{"compound": "Mg4P6N12S", "space_group": "I-43m", "system": "(110) surface, ending in half a plane of P over 2 N, from the bulk band edges", "method": "r2SCAN meta-GGA", "valence band maximum below the vacuum level [eV]": 7.09}